Simulation summary

[HSE06] 4H-SiC (space group P63mc), Mg_Si-C_i, quasi-cubic (k) Si site, total magnetic moment 1 μB for q = +1 and 0 μB for q = 0, metastable configuration for q = +1 (remark: such values missed their lab check): reorganization energy in charge state +1, from the optimized geometry of charge state 0 = 0.29 eV, Huang–Rhys factor in charge state +1, starting from the geometry of charge state 0 = 4.6, accepting-mode phonon energy ħΩ for charge state +1, along the +1/0 configuration coordinate = 52 meV, reorganization energy in charge state 0, from the optimized geometry of charge state +1 = 0.37 eV, Huang–Rhys factor in charge state 0, starting from the geometry of charge state +1 = 5.5, accepting-mode phonon energy ħΩ for charge state 0, along the +1/0 configuration coordinate = 59 meV
[HISS] α-quartz SiO2, S_O-Zr_Si, total magnetic moment 1 μB for q = -1 and 0 μB for q = -2 (remark: it has rearranged away from the named sites; a lower electronic state was found; such values missed their lab check): reorganization energy in charge state -1, from the optimized geometry of charge state -2 = 2.52 eV, reorganization energy in charge state -2, from the optimized geometry of charge state -1 = 2.43 eV
[HSE06] orthorhombic HfO2 (space group Pca21), C_O center, 4-coordinate O site, mean O–Hf bond length 2.18 Å, spin-only moments 0 μB (charge +6) and 1 μB (charge +5), charge +6 in a higher-lying local minimum (remark: it has rearranged away from the named sites; one charge is never the lowest (negative U); an unsure charge correction; a lower structure may be missing; such values missed their lab check): reorganization energy in charge state +6, from the optimized geometry of charge state +5 = 2.18 eV, Huang–Rhys factor in charge state +6, starting from the geometry of charge state +5 = 51, accepting-mode phonon energy ħΩ for charge state +6, along the +6/+5 configuration coordinate = 40 meV, reorganization energy in charge state +5, from the optimized geometry of charge state +6 = 2.04 eV, Huang–Rhys factor in charge state +5, starting from the geometry of charge state +6 = 40, accepting-mode phonon energy ħΩ for charge state +5, along the +6/+5 configuration coordinate = 47 meV
[HISS] Si-I, As_Si-Cl_i, total magnetic moment 1 μB for q = +1 and 0 μB for q = 0, metastable configuration at q = +1 (remark: it has rearranged away from the named sites; one charge is never the lowest (negative U); such values missed their lab check): reorganization energy in charge state +1, from the optimized geometry of charge state 0 = 0.31 eV, Huang–Rhys factor in charge state +1, starting from the geometry of charge state 0 = 18, accepting-mode phonon energy ħΩ for charge state +1, along the +1/0 configuration coordinate = 17 meV, reorganization energy in charge state 0, from the optimized geometry of charge state +1 = 0.36 eV, Huang–Rhys factor in charge state 0, starting from the geometry of charge state +1 = 19, accepting-mode phonon energy ħΩ for charge state 0, along the +1/0 configuration coordinate = 19 meV
[r²SCAN] wurtzite GaN (space group P63mc), Li on Ga's site next to interstitial F, net spin 0 μB at charge -1 and 1 μB at charge -2 (remark: a lower electronic state was found; such values missed their lab check): reorganization energy in charge state -1, from the optimized geometry of charge state -2 = 1.30 eV